Calculations on the reaction [C4H7O]* + Ru(chd)(CO)3 → [C4H7O]Ru(chd)(CO)2* + CO (Ru(chd)(CO)3 = tricarbonyl(1,3-cyclohexadiene)ruthenium) at a full inhibitor layer of butanal (bound by butanal → C4H7O* + ½ H2; 5.6 per nm²) on pristine TiN(100) (1.78 nm² supercell, gas pressure 10 Pa) with transition-state theory on r2SCAN+rVV10 (remark: not checked against measurements; from a constrained structure, not a true saddle; its electronic state is in doubt; the final products' energy is unknown; with estimated vibrations) yield a log10 of the net rate per site in s⁻¹ at 150 °C, ignoring competing reactions of -53.5, a log10 of the net rate per site in s⁻¹ at 250 °C, ignoring competing reactions of -43.9 and a log10 of the net rate per site in s⁻¹ at 350 °C, ignoring competing reactions of -37.3.

With r2SCAN molecular dynamics, we obtain for a recoiling Al atom in Al2O3 (corundum structure, PKA coordinated by 6 O, 190-atom supercell at 0 K, recoil direction [1 -0.12 -0.88 -0.05], 38° from the direction to a bonded neighbor, impact parameter 0.8 Å with the Al atom 2.7 Å ahead) a max. PKA displacement (E_PKA = 35.7 eV) of 1.88 Å, a max. PKA displacement (E_PKA = 42.8 eV) of 2.00 Å, a max. PKA displacement (E_PKA = 51.4 eV) of 2.13 Å, a max. PKA displacement (E_PKA = 61.6 eV) of 2.28 Å, a max. PKA displacement (E_PKA = 74 eV) of 2.55 Å and a max. PKA displacement (E_PKA = 81 eV) of 2.82 Å.

With r2SCAN, we obtain for the Ti-N pair (Ti on Cu's site and interstitial N) in cubic Cu [Fm-3m] (108-site cell, d_pair = 4.09 Å, 1 host neighbor in common, CN(N–Cu) = 6) an excess relaxation volume of the pair over the two separated defects combined of -0.1 Å^3, a largest shift in position of any host atom of 0.17 Å, a q_Bader(Ti) of 1.39 e, a shortest titanium-copper distance of 2.53 Å, a displacement of Ti from the ideal lattice site of 0.04 Å and a q_Bader(N) of -1.21 e.

Calculations on the reaction 3 Al(CH3CH(CH2)CH3)3(g) + RhF6(g) → RhAl(s) + 2 AlF3(g) + 9 CH3C(CH2)CH3(g) + 9/2 H2(g) with ωB97M-V with measured sublimation enthalpies and rev-vdW-DF2's formation energy of the solid (remark: this method missed its lab check) yield a reaction enthalpy at 298 K of -14.11 eV.